Compound & System & Functional & Remark & Transition-state energy relative to the separated reactants [eV] & Energy barrier with respect to the adsorbed state [eV] \\
\hline
amorphous SiO2 with 4.1 OH per nm² & reaction [C4H9O3P]H* + Ru(EtCp)(dmpd) → [C4H9O3P]Ru(EtCp)* + Hdmpd (Ru(EtCp)(dmpd) = (2,4-dimethylpentadienyl)(ethylcyclopentadienyl)ruthenium) at a full inhibitor layer of butylphosphonic acid (bound by BuPO3H2 + OH* → PC4H10O3* + H2O; 3.4 per nm²), less one molecule per cell,, 1.45 nm² cell & rev-vdW-DF2//r2SCAN+rVV10 & not checked against measurements; from a constrained structure, not a true saddle; one patch of a glass that a learned potential made; the slab has a lower form & 0.16 & 1.04 \\